First-principles data

monoclinic As3GeLa6S2 (C2/m) was studied in r2SCAN+rVV10, where its resistivity–mean free path product along the worst axis equals 54.3 ×10⁻¹⁶ Ω m².